Computed values

We ran DFT-PBEsol on MgCu2Se2 (P-4m2) (+1% uniaxial strain along [100]) and found that its volume per atom is 19.2 Å3/atom.